{"compound": "As2 Ga2 In1 Sb1", "space_group": "P3m1", "method": "PET-OMAD-S (machine-learned potential)", "shear modulus (Hill average) [GPa]": 27.72, "Young's modulus (Hill average) [GPa]": 70.93, "elastic constant C11 [GPa]": 96.02, "elastic constant C12 [GPa]": 34.97, "elastic constant C13 [GPa]": 28.31, "elastic constant C33 [GPa]": 107.1}